At the DFT (r2SCAN) level, Cu9Ca2Sr [C2/m, No. 12] shows an a-axis lattice constant of 9.077 Å, a unit-cell parameter b of 5.232 Å, a length of lattice vector c of 8.793 Å, a volumetric mass density of 6.267 g/cm³, an avg. NN distance r_NN of 2.635 Å and a conventional unit cell angle β of 110.2 degrees.
At the r2SCAN+SOC level, RuTaLiSi [F-43m, No. 216] shows a volume of 13.6 Å^3/atom.
At the DFT (PBEsol) level, the (110) surface of AuSr2Sb [Fm-3m, No. 225] (13.7 Å film) shows an E_surf of 0.58 J/m².
At the r2SCAN+rVV10 level, Pd2Hf2Te7Cl [Cm, No. 8] (far pair) shows a minimum distance between the two chlorine atoms of 7.285 Å.
At the MS0 level, Ti2Cr2AlC3 [P63/mmc] shows a DOS near E_F (about ±0.4 eV) of 0.388 states/eV per atom, a near-E_F spin polarization of 32.54 % and a largest atomic spin magnetic moment of 1.961 Bohr magnetons.
At the hybrid DFT (HSE06) level, a sheet of SnZnS2 [P63mc] (1 layer) (remark: doubtful) shows an E_vac − E_VBM of 4.52 eV.
At the r2SCAN+D3(BJ) level, a bismuth atom occupying a tin lattice site (Bi_Sn) in 2H-tin disulfide (1 in 9) shows a theoretical energy gap between occupied and unoccupied states of 0.000 eV.
At the mBEEF level, a thin film exposing the (010) face of RuTa (about 10 Å thick, with Cu for the outermost Ru) shows a work function φ of 4.63 eV.
At the HISS level, Ga substituting for Ge in HfCoGe [P4/nmm] (1 in 8) shows a DOS near E_F (about ±0.4 eV) of 0.404 states/eV per atom.
According to DFT (r2SCAN), a strontium atom occupying a cesium lattice site (Sr_Cs) in NiKCs2F6 [Fm-3m, No. 225] (1 in 8) has an a-axis lattice constant of 8.908 Å and an atomic volume change ΔΩ/Ω_0 of -0.268 %.
According to r2SCAN+rVV10+SOC, ordered Al0.75Ga0.25P0.75Sb0.25 [Amm2, No. 38] has a volume of 22.3 Å^3/atom.
According to r2SCAN+rVV10, a neutral lanthanum monovacancy (V_La) in Ni3La2MgSb4 [P-4m2, No. 115] (30-atom cell) has a DOS near E_F (about ±0.4 eV) of 0.407 states/eV per atom.
According to DFT-LDA, Li substituting for Ni in wolframite-type NiMoO4 [P2/c] (25% Li) (remark: not the ground state) has a net spin magnetic moment per cell of 5 Bohr magnetons and a largest atomic spin magnetic moment of 1.212 Bohr magnetons.
At the DFT (r2SCAN) level, the (110) surface of Li2SiO3 (lithium metasilicate) [Cmc21, No. 36] (9.3 Å film) shows an E_surf of 1.08 J/m².
At the PBEsol+DMFT level, Pt3Fe2V [P4/mmm, No. 123] shows a largest local d moment surviving at long times in the paramagnet of 2.495 Bohr magnetons and a maximum instantaneous local moment of a d shell of 2.753 Bohr magnetons.
At the hybrid DFT (HSE06) level, the (001) surface of Pt5RhTa6 [Immm, No. 71] (5.9 Å film) (remark: doubtful) shows a work function φ of 4.60 eV.
At the revTPSS level, a neutral palladium monovacancy (v_Pd) in Pd2V3 [I4/mmm, No. 139] (25-atom cell) shows a DOS near E_F (about ±0.4 eV) of 0.942 states/eV per atom.
According to mBEEF, the (110) surface of AlNiS2 [I-42d, No. 122] (7.3 Å film) (remark: doubtful: it includes the strain energy of another functional's geometry) has an E_surf of 0.28 J/m².
According to HSE12, YMnRuC2 [I-4m2] has a DOS near E_F (about ±0.4 eV) of 0.291 states/eV per atom, a near-E_F spin polarization of 6.49 % and a largest atomic spin magnetic moment of 2.861 Bohr magnetons.
According to DFT (r2SCAN), La2O [P4/mmm, No. 123] has an a-axis lattice constant of 3.671 Å, a length of lattice vector c of 5.136 Å, a volumetric mass density of 7.047 g/cm³, an avg. NN distance r_NN of 2.577 Å and a shortest interatomic distance d_min of 2.568 Å.
According to r2SCAN+rVV10, an oxygen atom occupying a fluorine lattice site (O_F) in RhNiF6 [R-3, No. 148] (16.7% O) has a net spin magnetic moment per cell of 4 Bohr magnetons and a largest atomic spin magnetic moment of 1.819 Bohr magnetons.
According to MVS, Ta substituting for V in MoVSe2Te2 [P-6m2] (1 in 4) has a DOS near E_F (about ±0.4 eV) of 0.400 states/eV per atom, a near-E_F spin polarization of -6.95 %, a net spin magnetic moment per cell of 3.88 Bohr magnetons and a largest atomic spin magnetic moment of 1.253 Bohr magnetons.
According to hybrid DFT (HSE06), Pd12Y4PS15 [R32, No. 155] has a DOS near E_F (about ±0.4 eV) of 0.233 states/eV per atom.
At the hybrid DFT (HSE06) level, the (100) surface of RuTi2Si2 [P4/mbm, No. 127] (9.2 Å film) shows a work function φ of 4.37 eV.
At the PET-OMAD-S (machine-learned potential) level, LiSbS [P21/m] shows a compression modulus of 27 GPa.
According to PET-OMAD-S (machine-learned potential), Al substituting for Ge in Ta2V2GeSi [P4mm] (1 in 4) has a substitution energy E_sub of 0.90 eV.
At the DFT (r2SCAN) level, Zn3Mg2S3O2 [P1, No. 1] shows a VRH shear modulus G of 34.03 GPa, an aggregate Young's modulus Y (VRH) of 90.76 GPa, a Mg2Zn3O5–Mg2Zn3S5 mixing energy (C2 endmembers as reference) of 30.07 meV/atom, a Voigt-Reuss-Hill Poisson ratio ν_VRH of 0.334, a polycrystalline longitudinal sound velocity of 6.025 km s⁻¹ and a transverse acoustic velocity v_T in polycrystalline form of 3.010 km s⁻¹.
At the hybrid DFT (HSE06) level, the (110) surface of CrSr2BaF8 [P-1, No. 2] (3.5 Å film) shows an E_vac − E_CBM of 1.60 eV.
According to HISS, CuYSe2 [P21/c, No. 14] has a theoretical widest band gap in the vicinity of the Fermi level of 2.299 eV and a theoretical energy gap between occupied and unoccupied states of 2.299 eV.
At the DFT (PBEsol) level, the (001) surface of PtCoSi2 [P21, No. 4] (9.4 Å film) shows a DOS near E_F (about ±0.2 eV) of 0.586 states/eV per atom.
At the r2SCAN+rVV10 level, a zinc atom occupying an indium lattice site (Zn_In) in CoInF6 [R-3, No. 148] (1 in 4) (remark: doubtful: the run may have ended in a false, metastable or unconverged electronic or spin state) shows a DOS near E_F (about ±0.4 eV) of 0.238 states/eV per atom and a near-E_F spin polarization of -80.60 %.
According to DFT-LDA, a neutral yttrium monovacancy (V_Y) in NiYSi [I41md, No. 109] (30-atom cell, from the pure elements) (remark: doubtful: it includes the strain energy of another functional's geometry) has a ΔE_f of 5.06 eV.